First-principles data

At the hybrid DFT (HSE06) level, Pt3Ti2Ca [P4/mmm, no. 123] shows a calculated band gap of 0.00 eV.